DFT results

Boltzmann equation in r2SCAN+rVV10 run on CuGa₃As₂Te₂ (P-4m2) finished: share of the lattice thermal conductivity that is tunnelling between modes at 300 K by the Boltzmann equation in r2SCAN = 0.48 %, ratio of the best direction's lattice thermal conductivity to the worst's at 300 K by the Boltzmann equation in r2SCAN = 1.60, lattice thermal conductivity in its worst direction at 300 K by the Boltzmann equation in r2SCAN = 9.80 W/(m K), mean width of the phonons, as a share of their frequency, at 300 K by the Boltzmann equation in r2SCAN = 0.70 %, mean lattice thermal conductivity at 300 K by the Boltzmann equation in r2SCAN = 13.72 W/(m K), mean lattice thermal conductivity in r2SCAN with dispersion forces at 300 K in grains of 20 nm = 3.17 W/(m K)
G₀W₀@r2SCAN (with r2SCAN's spin-orbit coupling added) run on BiGaTeO6 (P-31c) finished: theoretical least direct gap by G0W0 with spin-orbit coupling = 4.05 eV, theoretical excess of the least direct gap over the band gap by G0W0 with spin-orbit coupling = 0.34 eV
r²SCAN run on LaPt₂Si₂(111) (P4/nmm) finished: work function = 3.9 eV
r²SCAN run on TbNiGa₄(112) (Cmcm), no spin finished: work function = 4.2 eV
r²SCAN run on Ti3MoB4 (Pm), (100) surface finished: surface energy = 3.5 J/m2
r²SCAN run on LaPt (Cmcm) finished: phonon-limited resistivity at 300 K = 18 μΩ cm
Boltzmann equation in r2SCAN run on La₂Pd₂O₅ (P4₂/m) finished: share of the lattice thermal conductivity that is tunnelling between modes at 300 K by the Boltzmann equation in r2SCAN = 3.57 %, ratio of the best direction's lattice thermal conductivity to the worst's at 300 K by the Boltzmann equation in r2SCAN = 1.40, lattice thermal conductivity in its worst direction at 300 K by the Boltzmann equation in r2SCAN = 7.43 W/(m K), mean width of the phonons, as a share of their frequency, in r2SCAN at 300 K = 1.1 %, mean lattice thermal conductivity at 300 K by the Boltzmann equation in r2SCAN = 8.41 W/(m K)
r²SCAN run on Mg3Rh4Cd (R-3m) finished: net moment = 0.0 μB/atom